DFT results

CsCl-type AlSc / r²SCAN / G: 47 GPa / Young's modulus: 118 GPa
ScNbGe (space group I4/mmm) / GGA-PBEsol / volumetric mass density: 6.36 g/cm³ / formation energy ΔEcp relative to the most competing phases: 6 meV per atom / electronic density of states at the Fermi level N(EF): 1.23 per eV per atom
CaO₂ (calcium peroxide) (space group I4/mmm, #139) / r²SCAN / volume: 12.0 Å3/atom
MgNiGe2O6 (space group C2/c) / HSE / phonon MFP at 50% of cumulative κL at room temperature from the HSE06 Boltzmann transport equation: 82.5 nm / τ_4ph⁻¹/τ_tot⁻¹ for heat-carrying phonons at room temperature (HSE06, Boltzmann equation): 3.4 %
Ti₄Li₂O₉ (space group P3̄c1, #165) / HSE06, of the electrons alone, at long wavelengths / birefringence Δn: 0.107 / optical index n: 2.196
C14 Laves phase Tc₂Sc (space group P6₃/mmc, #194) / r²SCAN / volume: 16.8 Å3/atom
Bi₃CuTi₅ (space group P6₃/mcm, #193) / r²SCAN / volume: 18.7 Å3/atom
ULi₄O₅ (space group I4/m, #87) / Boltzmann equation in r2SCAN / average frequency-normalised phonon linewidth at room temperature (Boltzmann transport, r2SCAN): 11.61 %